First-principles data

Formula, System, Theory, Remark, Isotropic hyperfine constant a of yttrium-89 [MHz], ⁸⁹Y dipolar hyperfine coupling constant T (A∥ = A_iso + 2T) [MHz]
cubic yttrium(III) oxide, "Zn replacing Y, charge +1, spin 1, on the Y site with 6 O at a mean 2.28 Å, about C2 symmetry, nucleus: Y with 6 O at 2.21 to 2.34 Å, 2.34 Å from the atom with the most spin, mean of 2 alike", r2SCAN on HSE06 geometries, "a lower, rearranged state exists; the isotropic part lacks core polarization", 3.00, -0.07
w-aluminium nitride, "complex of a native N interstitial and Y replacing Al, charge +2, spin 1/2, about C1 symmetry, nucleus: Y with 6 N at 2.11 to 3.10 Å, part of the defect, 2.35 Å from the atom with the most spin", r2SCAN on HSE06 geometries, the isotropic part lacks core polarization, 4.29, -0.62